First-principles data

monoclinic C₈H₁₆N₂O₆S (No. 15); r2SCAN + SOC; valence-band spin splitting 0.00 meV; spin-splitting parameter α of the valence band 0.00 eV Å; conduction band spin-splitting energy 0.00 meV; k-linear conduction-band spin-splitting coefficient 0.00 eV Å
cubic Mo₃Zn₂N (No. 213); r²SCAN; C11 377 GPa; C12 175 GPa; C44 119 GPa